Relaxed structures from a DFT study of the reaction WF6 → WF5* + F* (dissociative adsorption) on bare GaAs(110)

They can include metastable forms and reference structures, such as a clean host or a free molecule. Learned potentials proposed many of the starting structures, and made any amorphous part.

A slab (As30F6Ga30W), relaxed in r2SCAN+rVV10 with the first 24 atoms held:
67
Lattice="11.9803 0 0 0 11.2952 0 0 0 27.5" pbc="T T F"
As 1.997 1.584 6
As 5.99 1.583 6
As 9.984 1.584 6
As 1.997 7.231 6
As 5.99 7.231 6
As 9.984 7.231 6
Ga 0 0.397 6.671
Ga 3.993 0.396 6.671
Ga 7.987 0.396 6.671
Ga 0 6.044 6.671
Ga 3.993 6.044 6.671
Ga 7.987 6.044 6.671
Ga 1.996 2.787 8.159
Ga 5.99 2.787 8.159
Ga 9.984 2.787 8.159
As 0 4.211 8.239
As 3.993 4.21 8.239
As 7.987 4.21 8.239
Ga 1.997 8.434 8.158
Ga 5.99 8.434 8.159
Ga 9.984 8.434 8.158
As 0 9.858 8.238
As 3.993 9.858 8.238
As 7.987 9.858 8.238
As 1.996 1.43 10.232
As 5.99 1.43 10.231
As 9.983 1.433 10.232
Ga 0.001 5.646 10.234
Ga 3.993 5.649 10.224
Ga 7.986 5.646 10.234
As 1.996 7.082 10.232
As 5.991 7.082 10.232
As 9.984 7.081 10.233
Ga -0.001 11.292 10.233
Ga 3.993 11.29 10.236
Ga 7.987 11.292 10.233
As 0.001 4.212 12.23
As 3.993 4.218 12.2
As 7.986 4.212 12.23
As 0.001 9.858 12.228
As 3.993 9.854 12.232
As 7.985 9.857 12.228
Ga 2.002 2.793 12.3
Ga 5.985 2.793 12.298
Ga 9.984 2.791 12.302
Ga 1.995 8.429 12.311
Ga 5.99 8.427 12.312
Ga 9.983 8.435 12.306
Ga 3.994 0.397 13.795
Ga 7.993 0.4 13.789
Ga 11.977 0.401 13.79
Ga 0.001 6.047 13.8
Ga 3.992 5.994 13.835
Ga 7.984 6.046 13.801
As 1.997 1.587 14.459
As 5.992 1.586 14.456
As 9.984 1.591 14.464
As 1.998 7.23 14.465
As 5.986 7.228 14.467
As 9.982 7.234 14.465
F 3.961 4.435 15.593
F 4.098 2.483 17.321
F 5.918 4.347 17.281
F 2.254 4.304 17.54
W 4.09 4.315 17.469
F 4.07 6.154 17.529
F 4.223 4.214 19.293

A slab (As30F6Ga30W), relaxed in r2SCAN+rVV10 with the first 24 atoms held:
67
Lattice="11.9803 0 0 0 11.2952 0 0 0 27.5" pbc="T T F"
As 1.997 1.584 6
As 5.99 1.583 6
As 9.984 1.584 6
As 1.997 7.231 6
As 5.99 7.231 6
As 9.984 7.231 6
Ga 0 0.397 6.671
Ga 3.993 0.396 6.671
Ga 7.987 0.396 6.671
Ga 0 6.044 6.671
Ga 3.993 6.044 6.671
Ga 7.987 6.044 6.671
Ga 1.996 2.787 8.159
Ga 5.99 2.787 8.159
Ga 9.984 2.787 8.159
As 0 4.211 8.239
As 3.993 4.21 8.239
As 7.987 4.21 8.239
Ga 1.997 8.434 8.158
Ga 5.99 8.434 8.159
Ga 9.984 8.434 8.158
As 0 9.858 8.238
As 3.993 9.858 8.238
As 7.987 9.858 8.238
As 1.997 1.43 10.232
As 5.991 1.43 10.231
As 9.984 1.432 10.232
Ga 0.001 5.646 10.235
Ga 3.994 5.649 10.224
Ga 7.986 5.646 10.234
As 1.996 7.082 10.232
As 5.991 7.082 10.232
As 9.984 7.08 10.232
Ga 0 11.292 10.233
Ga 3.994 11.289 10.236
Ga 7.987 11.292 10.233
As 0.002 4.212 12.23
As 3.994 4.218 12.201
As 7.986 4.212 12.23
As 0.002 9.857 12.228
As 3.994 9.853 12.232
As 7.986 9.856 12.227
Ga 2.003 2.792 12.299
Ga 5.986 2.793 12.298
Ga 9.984 2.791 12.302
Ga 1.997 8.427 12.312
Ga 5.991 8.427 12.312
Ga 9.984 8.434 12.306
Ga 3.994 0.396 13.795
Ga 7.994 0.4 13.789
Ga 11.977 0.4 13.79
Ga 0.002 6.046 13.801
Ga 3.993 5.995 13.835
Ga 7.985 6.046 13.801
As 1.997 1.586 14.458
As 5.993 1.585 14.455
As 9.985 1.591 14.465
As 1.999 7.229 14.467
As 5.988 7.228 14.467
As 9.984 7.234 14.465
F 3.995 4.434 15.596
F 4.057 2.447 17.287
F 2.181 4.244 17.435
F 5.853 4.329 17.393
W 4.018 4.275 17.473
F 3.975 6.113 17.574
F 4.044 4.135 19.299

A slab (As30F6Ga30W), relaxed in r2SCAN+rVV10 with the first 24 atoms held:
67
Lattice="11.9803 0 0 0 11.2952 0 0 0 27.5" pbc="T T F"
As 1.997 1.584 6
As 5.99 1.583 6
As 9.984 1.584 6
As 1.997 7.231 6
As 5.99 7.231 6
As 9.984 7.231 6
Ga 0 0.397 6.671
Ga 3.993 0.396 6.671
Ga 7.987 0.396 6.671
Ga 0 6.044 6.671
Ga 3.993 6.044 6.671
Ga 7.987 6.044 6.671
Ga 1.996 2.787 8.159
Ga 5.99 2.787 8.159
Ga 9.984 2.787 8.159
As 0 4.211 8.239
As 3.993 4.21 8.239
As 7.987 4.21 8.239
Ga 1.997 8.434 8.158
Ga 5.99 8.434 8.159
Ga 9.984 8.434 8.158
As 0 9.858 8.238
As 3.993 9.858 8.238
As 7.987 9.858 8.238
Ga 3.993 0.001 10.225
As 1.996 1.434 10.232
As 5.991 1.434 10.232
As 9.984 1.433 10.232
Ga 0 5.645 10.234
Ga 3.993 5.642 10.236
Ga 7.987 5.644 10.233
As 1.996 7.078 10.231
As 5.99 7.078 10.231
As 9.983 7.08 10.233
Ga 0.001 11.293 10.234
Ga 7.986 11.293 10.234
As 0.002 4.209 12.227
As 3.993 4.206 12.232
As 7.986 4.209 12.227
As 0.002 9.86 12.23
As 3.993 9.866 12.202
As 7.986 9.86 12.23
Ga 1.996 2.78 12.312
Ga 5.991 2.78 12.312
Ga 9.984 2.787 12.306
Ga 2.002 8.44 12.299
Ga 5.985 8.44 12.298
Ga 9.984 8.439 12.303
Ga 3.994 0.348 13.836
Ga 0.002 0.399 13.801
Ga 7.985 0.399 13.801
Ga 3.993 6.045 13.796
Ga 7.993 6.047 13.789
Ga 11.975 6.047 13.789
As 1.999 1.582 14.467
As 5.988 1.582 14.467
As 9.984 1.586 14.465
As 1.995 7.233 14.457
As 5.993 7.233 14.455
As 9.983 7.239 14.465
F 3.983 10.069 15.587
F 4.011 8.081 17.28
F 2.178 9.921 17.438
F 5.851 9.923 17.369
W 4.016 9.91 17.464
F 4.016 0.453 17.567
F 4.05 9.769 19.29

A slab (As30F6Ga30W), relaxed in r2SCAN+rVV10 with the first 24 atoms held:
67
Lattice="11.9803 0 0 0 11.2952 0 0 0 27.5" pbc="T T F"
As 1.997 1.584 6
As 5.99 1.583 6.001
As 9.984 1.584 6
As 1.997 7.231 6
As 5.99 7.231 6
As 9.984 7.231 6
Ga 0 0.397 6.671
Ga 3.993 0.396 6.671
Ga 7.987 0.396 6.671
Ga 0 6.044 6.671
Ga 3.993 6.044 6.671
Ga 7.987 6.044 6.671
Ga 1.996 2.787 8.159
Ga 5.99 2.787 8.159
Ga 9.984 2.787 8.159
As 0 4.211 8.239
As 3.993 4.21 8.238
As 7.987 4.21 8.238
Ga 1.997 8.434 8.158
Ga 5.99 8.434 8.159
Ga 9.984 8.434 8.158
As 0 9.858 8.238
As 3.994 9.858 8.238
As 7.987 9.858 8.238
Ga 3.994 0 10.226
As 1.996 1.433 10.232
As 5.99 1.434 10.232
As 9.983 1.432 10.232
Ga 0 5.645 10.233
Ga 3.994 5.642 10.234
Ga 7.988 5.645 10.232
As 1.997 7.078 10.23
As 5.99 7.078 10.232
As 9.984 7.081 10.232
Ga 0 11.293 10.234
Ga 7.985 11.292 10.234
As 0.001 4.207 12.225
As 3.994 4.205 12.229
As 7.986 4.211 12.227
As 0 9.86 12.23
As 3.993 9.866 12.206
As 7.984 9.86 12.23
Ga 1.997 2.779 12.31
Ga 5.993 2.783 12.309
Ga 9.983 2.786 12.305
Ga 2 8.441 12.297
Ga 5.984 8.44 12.301
Ga 9.982 8.439 12.303
Ga 0.004 0.398 13.802
Ga 3.998 0.353 13.836
Ga 7.986 0.401 13.799
Ga 3.992 6.042 13.794
Ga 7.988 6.048 13.791
Ga 11.97 6.044 13.786
As 1.991 7.227 14.45
As 2 1.583 14.467
As 5.991 1.588 14.464
As 9.985 1.587 14.465
As 5.987 7.233 14.461
As 9.982 7.238 14.464
F 4.079 10.109 15.634
F 1.893 9.935 16.993
F 3.753 8.125 17.289
W 3.67 9.953 17.465
F 3.623 0.495 17.562
F 5.47 9.998 17.828
F 3.247 9.809 19.241

A slab (As30F6Ga30W), relaxed in r2SCAN+rVV10 with the first 24 atoms held:
67
Lattice="11.9803 0 0 0 11.2952 0 0 0 27.5" pbc="T T F"
As 1.997 1.584 6
As 5.99 1.583 6
As 9.984 1.584 6
As 1.997 7.231 6
As 5.99 7.231 6
As 9.984 7.231 6
Ga 0 0.397 6.671
Ga 3.993 0.396 6.671
Ga 7.987 0.396 6.671
Ga 0 6.044 6.671
Ga 3.993 6.044 6.671
Ga 7.987 6.044 6.671
Ga 1.996 2.787 8.159
Ga 5.99 2.787 8.159
Ga 9.984 2.787 8.159
As 0 4.211 8.239
As 3.993 4.21 8.239
As 7.987 4.21 8.239
Ga 1.997 8.434 8.158
Ga 5.99 8.434 8.159
Ga 9.984 8.434 8.158
As 0 9.858 8.238
As 3.993 9.858 8.238
As 7.987 9.858 8.238
Ga 3.998 0.014 10.223
Ga 11.976 0.024 10.212
As 1.997 1.448 10.244
As 5.996 1.441 10.238
As 9.975 1.445 10.239
Ga 4.018 5.627 10.246
Ga 11.966 5.639 10.235
As 2.004 7.043 10.196
As 5.996 7.071 10.231
As 9.973 7.068 10.232
Ga 7.985 11.29 10.239
Ga 7.982 5.622 10.251
Ga 2.004 8.534 12.123
As 0.007 4.183 12.228
As 3.996 4.236 12.238
As 4.024 9.877 12.21
As 7.97 9.852 12.228
As 11.96 9.876 12.18
Ga 5.968 2.767 12.34
As 7.98 4.2 12.264
Ga 5.986 8.396 12.315
Ga 9.973 8.444 12.281
Ga 2.038 2.768 12.357
Ga 9.974 2.753 12.352
Ga 7.983 0.384 13.815
Ga 7.95 6.05 13.822
Ga 11.791 6 13.777
Ga 0.04 0.309 13.871
Ga 3.979 0.352 13.868
Ga 4.202 5.705 14.175
As 1.99 7.108 14.155
As 10.003 1.528 14.491
As 1.997 1.582 14.501
As 5.987 1.563 14.496
As 6.005 7.29 14.503
As 9.931 7.292 14.49
F 0.602 9.665 15.337
F 3.288 9.636 15.434
F 3.869 4.704 15.597
W 1.922 8.583 16.197
F 0.591 7.6 16.994
F 3.196 7.637 17.11
F 1.805 9.932 17.492

A slab (As30F6Ga30W), relaxed in r2SCAN+rVV10 with the first 24 atoms held:
67
Lattice="11.9803 0 0 0 11.2952 0 0 0 27.5" pbc="T T F"
As 1.997 1.584 6
As 5.99 1.583 6.001
As 9.984 1.584 6
As 1.997 7.231 6
As 5.99 7.231 6
As 9.984 7.231 6
Ga 0 0.397 6.671
Ga 3.993 0.396 6.671
Ga 7.987 0.396 6.671
Ga 0 6.044 6.671
Ga 3.993 6.044 6.671
Ga 7.987 6.044 6.671
Ga 1.996 2.787 8.159
Ga 5.99 2.787 8.159
Ga 9.984 2.787 8.159
As 0 4.211 8.239
As 3.993 4.21 8.238
As 7.987 4.21 8.238
Ga 1.997 8.434 8.158
Ga 5.99 8.434 8.159
Ga 9.984 8.434 8.158
As 0 9.858 8.238
As 3.994 9.858 8.238
As 7.987 9.858 8.238
Ga 3.998 0.016 10.221
Ga 11.976 0.023 10.211
As 1.997 1.448 10.243
As 5.996 1.442 10.238
As 9.975 1.445 10.239
Ga 4.018 5.627 10.245
Ga 11.966 5.639 10.235
As 2.004 7.043 10.197
As 5.996 7.072 10.231
As 9.973 7.068 10.231
Ga 7.985 11.29 10.239
Ga 7.982 5.622 10.251
Ga 2.004 8.535 12.124
As 0.008 4.184 12.227
As 3.996 4.237 12.238
As 4.024 9.878 12.207
As 7.969 9.853 12.228
As 11.961 9.877 12.18
Ga 5.967 2.767 12.34
As 7.98 4.199 12.263
Ga 5.986 8.397 12.315
Ga 9.974 8.446 12.281
Ga 2.039 2.768 12.356
Ga 9.975 2.753 12.352
Ga 7.981 0.384 13.815
Ga 7.952 6.049 13.821
Ga 11.792 6.003 13.774
Ga 0.039 0.311 13.87
Ga 3.976 0.349 13.869
Ga 4.204 5.705 14.175
As 1.993 7.106 14.16
As 10.002 1.529 14.491
As 1.996 1.583 14.501
As 5.985 1.563 14.497
As 6.007 7.289 14.502
As 9.931 7.293 14.489
F 0.608 9.652 15.325
F 3.301 9.648 15.414
F 3.877 4.699 15.596
W 1.942 8.594 16.194
F 0.636 7.611 17.028
F 3.237 7.67 17.1
F 1.806 9.963 17.464
